Simulation summary

1. sapphire (Al2O3), (Ca_Al–H_i) defect complex, charge -1, spin 1/2, about C1 symmetry, nucleus: H with 2 Al at 1.91 to 1.99 Å and 6 O at 1.98 to 2.15 Å, part of the defect and with the most spin: DD-PBE0 on HSE06 geometries (remark: this charge is never the stable one) A_iso(¹H) 1425 MHz, T(¹H) (A∥ = A_iso + 2T) 7.37 MHz, spin density integrated over the atom's Voronoi cell 0.668 electrons